formula & symmetry & system & functional & remark & result \\
\hline
La substituting for Zr paired with an O vacancy at the 180° domain wall on (100) in polar orthorhombic (Pca2₁) ZrO2 & - & with the tetragonal pattern reversed and the polar layers in register, charge +1, defect at (0, 0, 0) and (0.25, -0.25, -0.25) of the non-polar parent's cell, 3-fold O site, one defect per 51 Å² of wall & r2SCAN on r2SCAN+rVV10 geometries & not checked against measurements; uncorrected for its images' field, which can attract the wall & absolute difference in defect energy between the two domains 0.126 eV \\
polar orthorhombic Hf0.5Zr0.5O2 (space group 29) with cation-site Mg at 3.12% and compensating O vacancies on 1.56% of the O sublattice & - & ε = -1% (biaxial), (001) film, Zr16Hf15MgO63 SQS supercell, uniform P reversal, oxygen moving across the cation planes via a Pbcm structure & r2SCAN meta-GGA & not checked against measurements & polarization switching barrier 152.1 meV per formula unit; ΔE(reversed − initial), same dopant site occupancy 0.7 meV per formula unit; Psp (half the switching charge along c) 66.5 μC/cm² \\
amorphous mixed oxide of indium, gallium and zinc in the atomic proportions 2:1:3 & - & H atom (neighbours Zn at 1.75 Å (which has 3 O), In at 2.11 Å (5 O), Zn at 2.20 Å (4 O); nearest O at 2.74 and 2.93 Å) at an O vacancy holding one H (charge 0; as H on metal; the missing O was bonded to 1 In and 3 Zn; nearest metals Zn at 1.9 Å, Zn at 2.2 Å, In at 2.2 Å, Zn at 2.4 Å and Zn at 3.2 Å) & LAK on r2SCAN geometries & not checked against measurements; a learned potential made the glass; it may ionize in a larger cell; this form is never the stable one in HSE06 & ¹H Fermi contact hyperfine coupling 13.1 MHz; principal ¹H hyperfine coupling constant of least magnitude 11.8 MHz; A_mid(¹H) (hyperfine principal value of intermediate magnitude) 12.0 MHz; ¹H hyperfine interaction along the principal axis of strongest coupling 15.4 MHz \\
the gas-phase dissociative ionization e⁻ + SiBr → Si + Br⁺ + 2 e⁻ & - & - & B2GP-PLYP-D3(BJ)//ωB97X-D3(BJ) & not checked against measurements & thermodynamic energy threshold E_thr at 0 K 15.38 eV \\
CuInP2S6-type monolayer of CuInP2S6 in its polar form & - & the polar form is taken with its dipole pointing up, in an applied vertical field D/ε0, positive upward, atoms held fixed & HSE06 on r2SCAN+rVV10 geometries & not checked against measurements & theoretical Eg (E_ext = -2 V/nm) 2.818 eV; theoretical Eg (E_ext = 0 V/nm) 2.843 eV; theoretical Eg (E_ext = 2 V/nm) 2.855 eV \\
pristine (010) facet of Pnma NiSi (smallest lattice constant b) & - & C atom (bonded to H, 2 C and Mg; one of 5 alike) of intact adsorbed MgCp2, coverage 0.89 × 10¹⁴ cm⁻² & r2SCAN on r2SCAN+rVV10 geometries & the thin slab distorts; the surface is metastable, as it has a lower form; partly dissociated, with a bond stretched by over 18%; at best metastable, as a reacted form is lower & net Bader charge of the carbon atom in the ground state -0.25 e; CLS_max − CLS_min for C 1s over like atoms (initial state) 0.11 eV \\
h-BN & P63/mmc & interstitial Mo & r2SCAN+rVV10 & the spin is unsure; a lower state may be missing & no. of unpaired e⁻ (charge +2) 2; no. of unpaired e⁻ (charge +1) 1; no. of unpaired e⁻ (charge 0) 0.0; no. of unpaired e⁻ (charge -2) 0.0; local magnetic moment on the Mo atom in charge state +2, within its PAW sphere 1.68 μ_B; local magnetic moment on the Mo atom in charge state +1, within its PAW sphere 0.92 μ_B \\
cubic Y2O3 & Ia-3 & Zr on Y's site, in its lowest form at each charge & HSE06 hybrid DFT & the supercell may bias an open shell's anisotropy; not checked against measurements & lowest principal value of the force dipole tensor at defect charge q = 0 (positive when it dilates the crystal) -6.3 eV; P2 (q = 0), elastic dipole tensor eigenvalue with P1 ≤ P2 ≤ P3 (positive for expansion) -3.6 eV; P1 in the 0 charge state (elastic dipole principal values ordered P1 ≥ P2 ≥ P3, positive for dilatation of the crystal) -3.6 eV \\
gas-phase reaction SnCl2 + HF → SnFCl + HCl & - & - & transition-state theory on CCSD(T)//PBE0-D3(BJ) & not checked against measurements; the saddle lies below the separated products; the reactants first form a complex; the barrier from the reactants' complex may be much higher & lg(k′/s⁻¹) at 200 °C and 100 Pa coreactant partial pressure, pseudo-first-order 2.8; lg(k′/s⁻¹) at 300 °C and 100 Pa coreactant partial pressure, pseudo-first-order 2.9; lg(k′/s⁻¹) at 400 °C and 100 Pa coreactant partial pressure, pseudo-first-order 2.9 \\
gas-phase reaction MoOCl4 + B(OH)(OSiH3)2 → MoO(OB(OSiH3)2)Cl3 + HCl & - & second reactant: a molecular model of boron's hydroxyl; surface modeled: silica & transition-state theory with Eckart tunneling on ωB97M-V//ωB97X-D3(BJ) & not checked against measurements & log10(k∞/cm³ molecule⁻¹ s⁻¹) at 100 °C -18.8; log10(k∞/cm³ molecule⁻¹ s⁻¹) at 200 °C -18.1; log10(k∞/cm³ molecule⁻¹ s⁻¹) at 300 °C -17.7; log10(k∞/cm³ molecule⁻¹ s⁻¹) at 400 °C -17.3 \\
the reaction SiH2CH3* → SiHCH3* + H* on Si-terminated NiSi2(111) & - & - & harmonic transition-state theory on r2SCAN+rVV10//rev-vdW-DF2 & the same calculation in rev-vdW-DF2 missed its lab check on barriers & 200 °C forward rate constant, log10(k/s⁻¹) 3.5; 300 °C forward rate constant, log10(k/s⁻¹) 5.0; 400 °C forward rate constant, log10(k/s⁻¹) 6.1; log10 of the site-normalized backward rate constant in s⁻¹ at unit coverages, 300 °C 5.0 \\
gaseous ZnCl2(OH2) & - & name: aquadichlorozinc & ωB97M-V//ωB97X-D3(BJ) & - & cation relaxation energy (E_relaxed − E_neutral geometry) -0.67 eV; E_anion(relaxed, weakly bound fragments) − E_anion(neutral geometry) -0.95 eV \\